DFT results

C5H5NO3S [P21/c], at 3 GPa
functional: PBEsol+D3
average electron effective mass: 1.88 m_0

CaAt2 [P-3m1], +2% biaxial strain in the (0001) plane
functional: r2SCAN+rVV10
average electron effective mass: 0.21 m_0

C9H5N [P-1], +0.75% isotropic strain within the (001) plane
functional: AK13
average electron effective mass: 4.30 m_0

Cd6S2SeTe3 [Cm], -2% biaxial strain in the (001) plane
functional: MS2
average electron effective mass: 0.10 m_0

Ag2Zn2AlGaSe6 [P1], uniaxially strained by -4.5% along [010]
functional: r2SCAN+D3(BJ)
average electron effective mass: 0.13 m_0

ZrS2 [P63mc]
functional: rev-vdW-DF2
average electron effective mass: 0.66 m_0

α-O
functional: HISS
average electron effective mass: 1.97 m_0

B2Al4As5P [P3m1]
functional: r2SCAN+D3(BJ)
average electron effective mass: 0.14 m_0

Ba3Hf2S7 [I4/mmm], +1.2% shear strain between [110] and [001]
functional: DFT (PBEsol)
average electron effective mass: 0.23 m_0

MgCd5Se3Te3 [Pm]
functional: DFT (PBEsol)
average electron effective mass: 0.07 m_0

RbIBr2 [R-3m], +1.2% uniaxial strain along [0001]
functional: MS1
average electron effective mass: 0.88 m_0

LuHI2 [P6_3/mmc], keeping the LaHI2 lattice
functional: rev-vdW-DF2+SOC
average electron effective mass: 0.77 m_0

strontium titanium vanadium oxide SrTiV2O8 [P-3m1], +1.2% isotropic strain within the (11-20) plane
functional: r2SCAN meta-GGA
average electron effective mass: 1.10 m_0

CO2 [Cmce], 0.5 GPa
functional: r2SCAN+rVV10
average electron effective mass: 0.71 m_0

lead beryllium sulfide Pb3Be2S5 [C2/m]
functional: DFT (PBEsol)
average electron effective mass: 0.20 m_0

Kr [P63/mmc]
functional: HSE06+D3
average electron effective mass: 0.53 m_0
measured: Kr (solid, Fm-3m): electron mass = 0.5 m_e (from Wannier series of methyl iodide impurity, impurity absorption spectra)